Calculated properties

Ta₂Nb₂Mn₃Fe (Pmm2), superlattice with a 2 + 2 repeat by GGA-PBEsol -> mean Ta–neighbor distance (8 nearest neighbors) 2.620 Å
Hf₂Sn (I4/mmm) by HSE -> mean atomic volume 22 Å3/atom
TaIr₂ (Cmmm) by SG4 -> calculated E_gap 0.0 eV
WRh₂Ni (I4/mmm) by PET-OMat-S (machine-learned potential) -> compression modulus 270 GPa
Ba₃STe₂ (P3̄m1) by HSE -> mass per unit volume 4.873 g/cm³, mean nearest-neighbor separation 3.381 Å, cell parameter a 4.812 Å, lattice parameter c 11.88 Å, mean Te–neighbor distance (6 nearest neighbors) 3.481 Å
Ag2Sb2TeSe (P21/c), 2 + 2 superlattice by r²SCAN -> mean Te–neighbor distance (4 nearest neighbors) 2.772 Å, mean Se–neighbor distance (4 nearest neighbors) 2.633 Å
cubic CaGeO₃ perovskite by LDA -> m_h* (harmonic average over directions) 0.900 m0
CsAgCdSe2 (I-4m2) by GGA-PBEsol -> electron effective mass m* 0.14 m0